{"formula": "h-BN", "case": "N_B–V_B center, at the measured lattice, charge +1, spin 1, about C2v symmetry, nucleus: B with 3 N at 1.42 to 1.44 Å, 2.5 Å from the atom with the most spin, mean of 2 alike", "xc": "DFT-HSE06", "¹¹B nuclear quadrupole coupling eQV_zz/h [MHz]": 3.59, "electric field gradient asymmetry parameter": 0.22, "∫(ρ↑ − ρ↓) dV over the atom's Voronoi cell [electrons]": 0.021, "Np↑ − Np↓ in the atom's PAW sphere [electrons]": 0.008}